Simulation summary

crystal & case & method & remark & reaction energy from the separated reactants to the adsorbed products [eV] \\
\hline
dehydrated surface of amorphous SiO$_2$ bearing strained, exposed Si centers and 1.4 free OH groups per square nanometer & reaction SiHCl3 → SiCl3* + H*, 1.45 nm² cell & ωB97M-V//r2SCAN+rVV10 & not checked against measurements; one patch of a glass that a learned potential made; the slab has a lower form & -1.68 \\